DFT results

Q: What does AMSET without the carriers' screening of phonons (r2SCAN's bands fitted to HSE06's, with spin-orbit coupling) give for tetragonal silver indium sulfide?
A: The fraction of hole scattering due to polar phonons in the pure crystal at 600 K is 89 %, the p-type power factor anisotropy at 600 K (AMSET, best-axis peak over worst-axis value at the same doping) is 1.1, the maximum p-type power factor along the best axis at 600 K from AMSET is 11.4 μW/(cm K²), the hole conductivity σ$_p$ from AMSET (10¹⁹ holes/cm³, 600 K) is 12 S/cm and the AMSET carrier mobility at a p-type doping level of 10¹⁹ cm⁻³ and T = 600 K is 7 cm2/V·s.

Task: estimate the AMSET without the carriers' screening of phonons (r2SCAN's bands fitted to HSE06's, with spin-orbit coupling) result for Li2MgSiS4 (space group Pmn21).
Answer: fraction of hole scattering due to polar phonons in the pure crystal at 600 K 78 %, p-type power factor anisotropy at 600 K (AMSET, best-axis peak over worst-axis value at the same doping) 14.3, maximum p-type power factor along the best axis at 600 K from AMSET 5.9 μW/(cm K²), hole conductivity σ$_p$ from AMSET (10¹⁹ holes/cm³, 600 K) 2 S/cm and AMSET carrier mobility at a p-type doping level of 10¹⁹ cm⁻³ and T = 600 K 1 cm2/V·s

Q: What does AMSET without the carriers' screening of phonons (r2SCAN's bands fitted to HSE06's, with spin-orbit coupling) give for AgCdInS$_3$ (space group Cm)?
A: The fraction of hole scattering due to polar phonons in the pure crystal at 600 K is 84 %, the p-type power factor anisotropy at 600 K (AMSET, best-axis peak over worst-axis value at the same doping) is 100.4, the maximum p-type power factor along the best axis at 600 K from AMSET is 17.8 μW/(cm K²), the hole conductivity σ$_p$ from AMSET (10¹⁹ holes/cm³, 600 K) is 11 S/cm and the AMSET carrier mobility at a p-type doping level of 10¹⁹ cm⁻³ and T = 600 K is 7 cm2/V·s.

Task: estimate the AMSET without the carriers' screening of phonons (r2SCAN's bands fitted to HSE06's, with spin-orbit coupling) result for BaTa$_8$O$_{14}$ (space group Pbam).
Answer: fraction of hole scattering due to polar phonons in the pure crystal at 600 K 91 %, p-type power factor anisotropy at 600 K (AMSET, best-axis peak over worst-axis value at the same doping) 2.1, maximum p-type power factor along the best axis at 600 K from AMSET 1.9 μW/(cm K²), hole conductivity σ$_p$ from AMSET (10¹⁹ holes/cm³, 600 K) 1 S/cm and AMSET carrier mobility at a p-type doping level of 10¹⁹ cm⁻³ and T = 600 K 1 cm2/V·s

Q: What does AMSET without the carriers' screening of phonons (r2SCAN's bands fitted to HSE06's, with spin-orbit coupling) give for ordered chalcopyrite zinc tin phosphide?
A: The fraction of hole scattering due to polar phonons in the pure crystal at 600 K is 86 %, the p-type power factor anisotropy at 600 K (AMSET, best-axis peak over worst-axis value at the same doping) is 1.1, the maximum p-type power factor along the best axis at 600 K from AMSET is 54.4 μW/(cm K²), the hole conductivity σ$_p$ from AMSET (10¹⁹ holes/cm³, 600 K) is 92 S/cm and the AMSET carrier mobility at a p-type doping level of 10¹⁹ cm⁻³ and T = 600 K is 57 cm2/V·s.

Task: estimate the AMSET without the carriers' screening of phonons (r2SCAN's bands fitted to HSE06's, with spin-orbit coupling) result for ZnBe$_2$Te$_3$ (space group Cc).
Answer: fraction of hole scattering due to polar phonons in the pure crystal at 600 K 92 %, p-type power factor anisotropy at 600 K (AMSET, best-axis peak over worst-axis value at the same doping) 1.0, maximum p-type power factor along the best axis at 600 K from AMSET 16.6 μW/(cm K²), hole conductivity σ$_p$ from AMSET (10¹⁹ holes/cm³, 600 K) 73 S/cm and AMSET carrier mobility at a p-type doping level of 10¹⁹ cm⁻³ and T = 600 K 45 cm2/V·s

Task: estimate the AMSET without the carriers' screening of phonons (r2SCAN's bands fitted to HSE06's, with spin-orbit coupling) result for Ge$_2$SiSe$_6$ (space group C2/c).
Answer: fraction of hole scattering due to polar phonons in the pure crystal at 600 K 91 %, p-type power factor anisotropy at 600 K (AMSET, best-axis peak over worst-axis value at the same doping) 3.8, maximum p-type power factor along the best axis at 600 K from AMSET 5.5 μW/(cm K²), hole conductivity σ$_p$ from AMSET (10¹⁹ holes/cm³, 600 K) 5 S/cm and AMSET carrier mobility at a p-type doping level of 10¹⁹ cm⁻³ and T = 600 K 3 cm2/V·s

Task: estimate the AMSET without the carriers' screening of phonons (r2SCAN's bands fitted to HSE06's, with spin-orbit coupling) result for CaPb$_2$O$_3$ (space group Pnma).
Answer: fraction of hole scattering due to polar phonons in the pure crystal at 600 K 94 %, p-type power factor anisotropy at 600 K (AMSET, best-axis peak over worst-axis value at the same doping) 58.2, maximum p-type power factor along the best axis at 600 K from AMSET 5.6 μW/(cm K²), hole conductivity σ$_p$ from AMSET (10¹⁹ holes/cm³, 600 K) 2 S/cm and AMSET carrier mobility at a p-type doping level of 10¹⁹ cm⁻³ and T = 600 K 1 cm2/V·s

Q: What does AMSET without the carriers' screening of phonons (r2SCAN's bands fitted to HSE06's, with spin-orbit coupling) give for Sr$_4$As$_2$O (space group I4/mmm)?
A: The fraction of hole scattering due to polar phonons in the pure crystal at 600 K is 99 %, the p-type power factor anisotropy at 600 K (AMSET, best-axis peak over worst-axis value at the same doping) is 4.0, the maximum p-type power factor along the best axis at 600 K from AMSET is 4.51 μW/(cm K²), the hole conductivity σ$_p$ from AMSET (10¹⁹ holes/cm³, 600 K) is 6 S/cm and the AMSET carrier mobility at a p-type doping level of 10¹⁹ cm⁻³ and T = 600 K is 4 cm2/V·s.

Q: What does AMSET without the carriers' screening of phonons (r2SCAN's bands fitted to HSE06's, with spin-orbit coupling) give for chalcopyrite copper gallium sulfide?
A: The fraction of hole scattering due to polar phonons in the pure crystal at 600 K is 97 %, the p-type power factor anisotropy at 600 K (AMSET, best-axis peak over worst-axis value at the same doping) is 1.0, the maximum p-type power factor along the best axis at 600 K from AMSET is 23.0 μW/(cm K²), the hole conductivity σ$_p$ from AMSET (10¹⁹ holes/cm³, 600 K) is 20 S/cm and the AMSET carrier mobility at a p-type doping level of 10¹⁹ cm⁻³ and T = 600 K is 12 cm2/V·s.

Task: estimate the AMSET without the carriers' screening of phonons (r2SCAN's bands fitted to HSE06's, with spin-orbit coupling) result for CdGaSbTe (space group R3m).
Answer: fraction of hole scattering due to polar phonons in the pure crystal at 600 K 89 %, p-type power factor anisotropy at 600 K (AMSET, best-axis peak over worst-axis value at the same doping) 1.3, maximum p-type power factor along the best axis at 600 K from AMSET 23.3 μW/(cm K²), hole conductivity σ$_p$ from AMSET (10¹⁹ holes/cm³, 600 K) 130 S/cm and AMSET carrier mobility at a p-type doping level of 10¹⁹ cm⁻³ and T = 600 K 81 cm2/V·s

Task: estimate the AMSET without the carriers' screening of phonons (r2SCAN's bands fitted to HSE06's, with spin-orbit coupling) result for CuPt-ordered Ga2AsP (space group R3m).
Answer: fraction of hole scattering due to polar phonons in the pure crystal at 600 K 86 %, p-type power factor anisotropy at 600 K (AMSET, best-axis peak over worst-axis value at the same doping) 1.3, maximum p-type power factor along the best axis at 600 K from AMSET 34.5 μW/(cm K²), hole conductivity σ$_p$ from AMSET (10¹⁹ holes/cm³, 600 K) 108 S/cm and AMSET carrier mobility at a p-type doping level of 10¹⁹ cm⁻³ and T = 600 K 67 cm2/V·s

Task: estimate the AMSET without the carriers' screening of phonons (r2SCAN's bands fitted to HSE06's, with spin-orbit coupling) result for AgZn$_2$GaS$_4$ (space group I$\bar{4}$2m).
Answer: fraction of hole scattering due to polar phonons in the pure crystal at 600 K 94 %, p-type power factor anisotropy at 600 K (AMSET, best-axis peak over worst-axis value at the same doping) 1.2, maximum p-type power factor along the best axis at 600 K from AMSET 12.2 μW/(cm K²), hole conductivity σ$_p$ from AMSET (10¹⁹ holes/cm³, 600 K) 8 S/cm and AMSET carrier mobility at a p-type doping level of 10¹⁹ cm⁻³ and T = 600 K 5 cm2/V·s

Q: What does AMSET without the carriers' screening of phonons (r2SCAN's bands fitted to HSE06's, with spin-orbit coupling) give for ternary skutterudite Rh$_2$Ge$_3$Se$_3$?
A: The fraction of hole scattering due to polar phonons in the pure crystal at 600 K is 98 %, the p-type power factor anisotropy at 600 K (AMSET, best-axis peak over worst-axis value at the same doping) is 1.1, the maximum p-type power factor along the best axis at 600 K from AMSET is 12.2 μW/(cm K²), the hole conductivity σ$_p$ from AMSET (10¹⁹ holes/cm³, 600 K) is 219 S/cm and the AMSET carrier mobility at a p-type doping level of 10¹⁹ cm⁻³ and T = 600 K is 137 cm2/V·s.

Task: estimate the AMSET without the carriers' screening of phonons (r2SCAN's bands fitted to HSE06's, with spin-orbit coupling) result for corundum-type gallium oxide.
Answer: fraction of hole scattering due to polar phonons in the pure crystal at 600 K 99 %, p-type power factor anisotropy at 600 K (AMSET, best-axis peak over worst-axis value at the same doping) 1.6, maximum p-type power factor along the best axis at 600 K from AMSET 10.4 μW/(cm K²), hole conductivity σ$_p$ from AMSET (10¹⁹ holes/cm³, 600 K) 3 S/cm and AMSET carrier mobility at a p-type doping level of 10¹⁹ cm⁻³ and T = 600 K 2 cm2/V·s

Q: What does AMSET without the carriers' screening of phonons (r2SCAN's bands fitted to HSE06's, with spin-orbit coupling) give for Cu2InAlTe4 (space group I-4)?
A: The fraction of hole scattering due to polar phonons in the pure crystal at 600 K is 92 %, the p-type power factor anisotropy at 600 K (AMSET, best-axis peak over worst-axis value at the same doping) is 1.0, the maximum p-type power factor along the best axis at 600 K from AMSET is 24.5 μW/(cm K²), the hole conductivity σ$_p$ from AMSET (10¹⁹ holes/cm³, 600 K) is 84 S/cm and the AMSET carrier mobility at a p-type doping level of 10¹⁹ cm⁻³ and T = 600 K is 52 cm2/V·s.

Q: What does AMSET without the carriers' screening of phonons (r2SCAN's bands fitted to HSE06's, with spin-orbit coupling) give for chalcopyrite copper aluminum diselenide (space group I$\bar{4}$2d)?
A: The fraction of hole scattering due to polar phonons in the pure crystal at 600 K is 98 %, the p-type power factor anisotropy at 600 K (AMSET, best-axis peak over worst-axis value at the same doping) is 1.1, the maximum p-type power factor along the best axis at 600 K from AMSET is 20.4 μW/(cm K²), the hole conductivity σ$_p$ from AMSET (10¹⁹ holes/cm³, 600 K) is 22 S/cm and the AMSET carrier mobility at a p-type doping level of 10¹⁹ cm⁻³ and T = 600 K is 14 cm2/V·s.

Q: What does AMSET without the carriers' screening of phonons (r2SCAN's bands fitted to HSE06's, with spin-orbit coupling) give for Zn$_4$Se$_3$S (space group R3m)?
A: The fraction of hole scattering due to polar phonons in the pure crystal at 600 K is 96 %, the p-type power factor anisotropy at 600 K (AMSET, best-axis peak over worst-axis value at the same doping) is 2.8, the maximum p-type power factor along the best axis at 600 K from AMSET is 7.5 μW/(cm K²), the hole conductivity σ$_p$ from AMSET (10¹⁹ holes/cm³, 600 K) is 19 S/cm and the AMSET carrier mobility at a p-type doping level of 10¹⁹ cm⁻³ and T = 600 K is 12 cm2/V·s.

Q: What does AMSET without the carriers' screening of phonons (r2SCAN's bands fitted to HSE06's, with spin-orbit coupling) give for ZnIn$_2$GeN$_4$ (space group I$\bar{4}$2m)?
A: The fraction of hole scattering due to polar phonons in the pure crystal at 600 K is 93 %, the p-type power factor anisotropy at 600 K (AMSET, best-axis peak over worst-axis value at the same doping) is 1.4, the maximum p-type power factor along the best axis at 600 K from AMSET is 23.8 μW/(cm K²), the hole conductivity σ$_p$ from AMSET (10¹⁹ holes/cm³, 600 K) is 16 S/cm and the AMSET carrier mobility at a p-type doping level of 10¹⁹ cm⁻³ and T = 600 K is 10 cm2/V·s.

Task: estimate the AMSET without the carriers' screening of phonons (r2SCAN's bands fitted to HSE06's, with spin-orbit coupling) result for SnGeSe$_2$ (space group Pmc2$_1$).
Answer: fraction of hole scattering due to polar phonons in the pure crystal at 600 K 89 %, p-type power factor anisotropy at 600 K (AMSET, best-axis peak over worst-axis value at the same doping) 2.7, maximum p-type power factor along the best axis at 600 K from AMSET 18.2 μW/(cm K²), hole conductivity σ$_p$ from AMSET (10¹⁹ holes/cm³, 600 K) 25 S/cm and AMSET carrier mobility at a p-type doping level of 10¹⁹ cm⁻³ and T = 600 K 16 cm2/V·s

Q: What does AMSET without the carriers' screening of phonons (r2SCAN's bands fitted to HSE06's, with spin-orbit coupling) give for BaNb$_8$O$_{14}$ (space group Pbam)?
A: The fraction of hole scattering due to polar phonons in the pure crystal at 600 K is 88 %, the p-type power factor anisotropy at 600 K (AMSET, best-axis peak over worst-axis value at the same doping) is 2.9, the maximum p-type power factor along the best axis at 600 K from AMSET is 5.2 μW/(cm K²), the hole conductivity σ$_p$ from AMSET (10¹⁹ holes/cm³, 600 K) is 2 S/cm and the AMSET carrier mobility at a p-type doping level of 10¹⁹ cm⁻³ and T = 600 K is 1 cm2/V·s.

Q: What does AMSET without the carriers' screening of phonons (r2SCAN's bands fitted to HSE06's, with spin-orbit coupling) give for Mg$_2$TeSe (space group R3m)?
A: The fraction of hole scattering due to polar phonons in the pure crystal at 600 K is 86 %, the p-type power factor anisotropy at 600 K (AMSET, best-axis peak over worst-axis value at the same doping) is 121.0, the maximum p-type power factor along the best axis at 600 K from AMSET is 6.1 μW/(cm K²), the hole conductivity σ$_p$ from AMSET (10¹⁹ holes/cm³, 600 K) is 16 S/cm and the AMSET carrier mobility at a p-type doping level of 10¹⁹ cm⁻³ and T = 600 K is 10 cm2/V·s.

Task: estimate the AMSET without the carriers' screening of phonons (r2SCAN's bands fitted to HSE06's, with spin-orbit coupling) result for chalcopyrite cadmium silicon arsenide (space group I$\bar{4}$2d).
Answer: fraction of hole scattering due to polar phonons in the pure crystal at 600 K 94 %, p-type power factor anisotropy at 600 K (AMSET, best-axis peak over worst-axis value at the same doping) 1.0, maximum p-type power factor along the best axis at 600 K from AMSET 27.1 μW/(cm K²), hole conductivity σ$_p$ from AMSET (10¹⁹ holes/cm³, 600 K) 100 S/cm and AMSET carrier mobility at a p-type doping level of 10¹⁹ cm⁻³ and T = 600 K 62 cm2/V·s

Task: estimate the AMSET without the carriers' screening of phonons (r2SCAN's bands fitted to HSE06's, with spin-orbit coupling) result for As$_2$S$_5$ (arsenic pentasulfide) (space group Fdd2).
Answer: fraction of hole scattering due to polar phonons in the pure crystal at 600 K 83 %, p-type power factor anisotropy at 600 K (AMSET, best-axis peak over worst-axis value at the same doping) 2.5, maximum p-type power factor along the best axis at 600 K from AMSET 6.1 μW/(cm K²), hole conductivity σ$_p$ from AMSET (10¹⁹ holes/cm³, 600 K) 3 S/cm and AMSET carrier mobility at a p-type doping level of 10¹⁹ cm⁻³ and T = 600 K 2 cm2/V·s

Q: What does AMSET without the carriers' screening of phonons (r2SCAN's bands fitted to HSE06's, with spin-orbit coupling) give for InI$_2$ (indium diiodide) (space group Pnna)?
A: The fraction of hole scattering due to polar phonons in the pure crystal at 600 K is 88 %, the p-type power factor anisotropy at 600 K (AMSET, best-axis peak over worst-axis value at the same doping) is 4.6, the maximum p-type power factor along the best axis at 600 K from AMSET is 0.9 μW/(cm K²), the hole conductivity σ$_p$ from AMSET (10¹⁹ holes/cm³, 600 K) is 1 S/cm and the AMSET carrier mobility at a p-type doping level of 10¹⁹ cm⁻³ and T = 600 K is 0.0 cm2/V·s.

Q: What does AMSET without the carriers' screening of phonons (r2SCAN's bands fitted to HSE06's, with spin-orbit coupling) give for anorpiment (As2S3) (space group P-1)?
A: The fraction of hole scattering due to polar phonons in the pure crystal at 600 K is 94 %, the p-type power factor anisotropy at 600 K (AMSET, best-axis peak over worst-axis value at the same doping) is 2.3, the maximum p-type power factor along the best axis at 600 K from AMSET is 7.1 μW/(cm K²), the hole conductivity σ$_p$ from AMSET (10¹⁹ holes/cm³, 600 K) is 11 S/cm and the AMSET carrier mobility at a p-type doping level of 10¹⁹ cm⁻³ and T = 600 K is 7 cm2/V·s.

Task: estimate the AMSET without the carriers' screening of phonons (r2SCAN's bands fitted to HSE06's, with spin-orbit coupling) result for chalcopyrite CuGaTe2 (space group I-42d).
Answer: fraction of hole scattering due to polar phonons in the pure crystal at 600 K 89 %, p-type power factor anisotropy at 600 K (AMSET, best-axis peak over worst-axis value at the same doping) 1.1, maximum p-type power factor along the best axis at 600 K from AMSET 30.2 μW/(cm K²), hole conductivity σ$_p$ from AMSET (10¹⁹ holes/cm³, 600 K) 129 S/cm and AMSET carrier mobility at a p-type doping level of 10¹⁹ cm⁻³ and T = 600 K 80 cm2/V·s

Task: estimate the AMSET without the carriers' screening of phonons (r2SCAN's bands fitted to HSE06's, with spin-orbit coupling) result for Ag$_2$BeSiTe$_4$ (space group I$\bar{4}$).
Answer: fraction of hole scattering due to polar phonons in the pure crystal at 600 K 92 %, p-type power factor anisotropy at 600 K (AMSET, best-axis peak over worst-axis value at the same doping) 1.3, maximum p-type power factor along the best axis at 600 K from AMSET 20.8 μW/(cm K²), hole conductivity σ$_p$ from AMSET (10¹⁹ holes/cm³, 600 K) 82 S/cm and AMSET carrier mobility at a p-type doping level of 10¹⁹ cm⁻³ and T = 600 K 51 cm2/V·s

Q: What does AMSET without the carriers' screening of phonons (r2SCAN's bands fitted to HSE06's, with spin-orbit coupling) give for Sr4SeS3 (space group C2/m)?
A: The fraction of hole scattering due to polar phonons in the pure crystal at 600 K is 98 %, the p-type power factor anisotropy at 600 K (AMSET, best-axis peak over worst-axis value at the same doping) is 1.9, the maximum p-type power factor along the best axis at 600 K from AMSET is 4.1 μW/(cm K²), the hole conductivity σ$_p$ from AMSET (10¹⁹ holes/cm³, 600 K) is 6 S/cm and the AMSET carrier mobility at a p-type doping level of 10¹⁹ cm⁻³ and T = 600 K is 3 cm2/V·s.

Q: What does AMSET without the carriers' screening of phonons (r2SCAN's bands fitted to HSE06's, with spin-orbit coupling) give for Zn$_2$SnGeP$_4$ (space group I$\bar{4}$)?
A: The fraction of hole scattering due to polar phonons in the pure crystal at 600 K is 85 %, the p-type power factor anisotropy at 600 K (AMSET, best-axis peak over worst-axis value at the same doping) is 1.0, the maximum p-type power factor along the best axis at 600 K from AMSET is 57.0 μW/(cm K²), the hole conductivity σ$_p$ from AMSET (10¹⁹ holes/cm³, 600 K) is 90 S/cm and the AMSET carrier mobility at a p-type doping level of 10¹⁹ cm⁻³ and T = 600 K is 56 cm2/V·s.

Q: What does AMSET without the carriers' screening of phonons (r2SCAN's bands fitted to HSE06's, with spin-orbit coupling) give for MgZnSi$_2$As$_4$ (space group I$\bar{4}$)?
A: The fraction of hole scattering due to polar phonons in the pure crystal at 600 K is 92 %, the p-type power factor anisotropy at 600 K (AMSET, best-axis peak over worst-axis value at the same doping) is 1.1, the maximum p-type power factor along the best axis at 600 K from AMSET is 27.3 μW/(cm K²), the hole conductivity σ$_p$ from AMSET (10¹⁹ holes/cm³, 600 K) is 81 S/cm and the AMSET carrier mobility at a p-type doping level of 10¹⁹ cm⁻³ and T = 600 K is 50 cm2/V·s.

Task: estimate the AMSET without the carriers' screening of phonons (r2SCAN's bands fitted to HSE06's, with spin-orbit coupling) result for Bi2Se2S (space group Pnma).
Answer: fraction of hole scattering due to polar phonons in the pure crystal at 600 K 96 %, p-type power factor anisotropy at 600 K (AMSET, best-axis peak over worst-axis value at the same doping) 13.6, maximum p-type power factor along the best axis at 600 K from AMSET 4.8 μW/(cm K²), hole conductivity σ$_p$ from AMSET (10¹⁹ holes/cm³, 600 K) 6 S/cm and AMSET carrier mobility at a p-type doping level of 10¹⁹ cm⁻³ and T = 600 K 4 cm2/V·s